Calculated properties

According to r2SCAN+rVV10, δ-ammonium bromide has a density of 2.57 g/cm³, an energy above competing phases of -97 meV/atom and a cohesive energy of 3.20 eV/atom. As measured, NH4Br (solid, Pm-3m) has a density of 2.4314 g/cm³ (300 K, cubic). According to r2SCAN, YPtGa [Pnma] has a volume of 19 Å³ per atom. At the r2SCAN+rVV10 level, monoclinic K3Cu3Ta2S8 [C2/c] shows a calculated Kane energy of the transition across the least direct gap of 0.00 eV. According to r2SCAN, tetragonal caesium tantalate [P4/nmm] has a net moment of 0.0 μB per atom. According to r2SCAN, dreyerite (bismuth orthovanadate) has an electronic permittivity of 5.34, a lowest optical vibration of 65 cm⁻¹, a highest vibration at Γ, with the longitudinal shift of 928 cm⁻¹ and a width of negative permittivity between 770 and 1250 cm⁻¹ of 123 cm⁻¹. At the PBE level, tetragonal Y2RuH2 [I4/mmm] shows a volume of 15 Å³ per atom. At the r2SCAN level, Li3P2 [I4/mmm] shows a resistivity at 300 K of 38 μΩ cm. At the HSE06 with spin-orbit coupling level, AgCdGaTe3 [Cm] shows a Rashba coefficient of the valence edge in HSE06 of 0.29 eV Å, an overall share of the conduction edge's spins on one axis in HSE06 of 58 %, an excess of the least direct gap over the band gap with spin-orbit coupling in HSE06 of 0.00 eV, an overall share of the valence edge's spins on one axis in HSE06 of 66 % and a valley splitting of the valence edge in HSE06 of 0.000 meV.